Crystal	Symmetry	Case	Functional	Result	observed
alpha-quartz GeO2	P3121	-	DFT-PBE	static dielectric constant 6	GeO2 (phase not stated): static permittivity = 7.44 (in the basal plane, 298 K, infrared)
TiNbCSi	R3m	-	MACE-MPA-0 (machine-learned potential)	lowest optical phonon at the zone centre (negative if imaginary) 165.8 cm⁻¹	-
Janus SnSSe	P3m1	-	optB88-vdW	bulk modulus 34 GPa	-
PdAu	R-3m	+1.5% biaxial strain in the (10-10) plane	DFT-PBEsol	lattice constant a 2.806 Å; lattice constant c 13.98 Å; density 15.62 g/cm³; mean distance to the nearest neighbour 2.806 Å; shortest distance from Au to its first shell of neighbours 2.806 Å; longest distance from Au to its first shell of neighbours 2.872 Å	-
CdZn₂SeTe₂	P3m1	-	DFT-PBE	bulk modulus 42 GPa	-
BaPbGe₂O₆	P4/mmm	-	MACE-MPA-0 (machine-learned potential)	shear modulus (Hill average) 88.36 GPa; Young's modulus (Hill average) 223.2 GPa; elastic constant C11 219.2 GPa; elastic constant C12 123.7 GPa; elastic constant C13 123.5 GPa; elastic constant C33 231.6 GPa	-
Ca₆BiPbN₂	Fm3̄m	-	r2SCAN+SOC	density of states within about 0.2 eV of the Fermi level 0.411 states/eV per atom	-
ordered Sc₀.₅Al₀.₅N	R3̄m	+2% isotropic strain within the (0001) plane	DFT (LDA)	strain normal to the (0001) plane -0.734 %	-
Al₃As₂Sb	P3m1	-	DFT-PBEsol	elastic constant C13 32.81 GPa; elastic constant C33 134.1 GPa; elastic constant C44 26.86 GPa	-
chalcopyrite lithium indium telluride	-	-	PBE+D3	mean electron effective mass 0.20 electron masses	-
Al₃RhN	Pm3̄m	-	DFT (LDA)	formation energy -0.6 eV per atom	-
boron nitride	Fmm2	-	DFT (LDA)	calculated band gap 3.2 eV	BN (hexagonal, P63/mmc): band gap = 5.9 eV
ordered Si₀.₂₅Ge₀.₇₅	P6̄m2	uniaxial [11̄00] strain of +1%	GFN1-xTB (tight binding)	energy relative to the unstrained cell 0.716 meV/atom; uniaxial stress, positive in tension 0.951 GPa	-
InTeI	P2₁/c	-	optB88-vdW	mean electron effective mass 1.35 electron masses	-
cubic perovskite strontium stannate	-	-	DFT-PBEsol	bulk modulus 156 GPa	-
Ni₄Ag₃Sn₁₁	Amm2	-	DFT-PBE	net magnetic moment 0.0 μB per atom	-